First-principles data

orthorhombic HfSi (hafnium monosilicide) (Pnma), constrained to the PtSi lattice / DFT-LDA / D(E) averaged from about 0.4 eV below to about 0.4 eV above E_F 0.330 states/eV per atom